ordered W0.5Mo0.5S2 (P-3m1, trigonal), neutral Va_Mo, 48 atoms per supercell | PBE+D3(BJ) | average nearest-neighbor outward relaxation at the defect site: -0.016 Å | maximum host-atom displacement Δr_max: 0.029 Å
Cs2TiPS (P2/m, monoclinic) | DFT-PBE | electronic density of states near the Fermi level (within about 0.4 eV): 0.644 states/eV per atom | spin polarization ratio near the Fermi energy: 42.06 % | maximum local spin moment: 1.022 μ_B
YIn2N3 (Immm), (010) surface, 4.8 Å film | rev-vdW-DF2 | theoretical band gap: 0.29 eV
Ge4S2SeTe (Cm), sheet, 1 layer | HSE06@PBE | VBM depth below vacuum: 4.73 eV
rock-salt InAs (Fm-3m) | PBEsol+SOC | theoretical band gap: 0.00 eV [experimental value: InAs (cubic, F-43m): band gap 0.35 eV (293 K)]
WGeSi (Ibam), (100) surface, 12.0 Å film | DFT-PBEsol | avg. NN distance r_NN: 2.585 Å | separation of the film's two opposite outermost atomic planes: 10.87 Å | minimum nearest-neighbour distance: 2.523 Å
wurtzite zinc sulphide(10-10) surface, 13.3 Å thick film | LAK | VBM depth below vacuum: 6.40 eV [experimental value: ZnS (phase not stated): ionisation energy 7.5 eV]
TiO2-II (Pbcn), (100) surface, 6.8 Å film | DFT (LDA) | electron affinity (EA): 5.58 eV [experimental value: TiO2 (phase not stated): electron affinity 4 eV]